Calculated properties

| Formula | Space group | Theory | Result |
|---|---|---|---|
| FeTaTe₄ | C2/m | r²SCAN+rVV10 | largest on-site spin moment (sphere-integrated) 1.83 μ_B |
| CrMnRh₄Al₂ | P4/mmm | r2SCAN meta-GGA | largest on-site spin moment (sphere-integrated) 3.91 μ_B |
| Mn₄ZnInN₂ | P-6m2 | r2SCAN meta-GGA | largest on-site spin moment (sphere-integrated) 3.33 μ_B; energy of the lowest competing magnetic order relative to the lowest altermagnetic order -95 meV per magnetic atom |
| Mo2Si4O7(PO4)4 | P-1 | r²SCAN+U | largest on-site spin moment (sphere-integrated) 0.44 μ_B |
| YUS₄ | C2/m | r²SCAN+rVV10 | largest on-site spin moment (sphere-integrated) 1.19 μ_B |
| ZnMnN | Cm | r2SCAN meta-GGA | largest on-site spin moment (sphere-integrated) 2.48 μ_B |
| Co₅ZnAl₄ | P4/mmm | r2SCAN meta-GGA | largest on-site spin moment (sphere-integrated) 0.87 μ_B |
| Mg₁₄NiMnO₁₆ | Pmmm | r²SCAN+U | largest on-site spin moment (sphere-integrated) 4.13 μ_B |